Calculated properties

LAK on r2SCAN geometries run on a-InGaZnO₄ at a low density of 5.24 g/cm³, O atom (bonded to 1 In and 2 Ga; 1.81 Å from the defect) at interstitial H (charge -1; as a hydroxyl; nearest metals Ga at 2.3 Å, Zn at 2.6 Å, Ga at 2.7 Å, Ga at 3.0 Å and In at 3.6 Å) (remark: such values missed their lab check; a learned potential made the glass; metals trap two of the electrons, and in HSE06 such forms are almost never as stable as charge +1; the sign means little, as η is near 1) finished: quadrupole coupling C_Q of ¹⁷O = 3.95 MHz